Simulation summary

[PBEsol] BaSrZr2O6 in Amm2: average volume per atom = 14.4 A^3/atom
[PBE] TaNbP2 in Imm2, -0.8% biaxial strain in the (001) plane: longest P–neighbour distance in the first coordination sphere = 2.534 angstrom, εzz (z normal to the (001) plane) = 0.780 %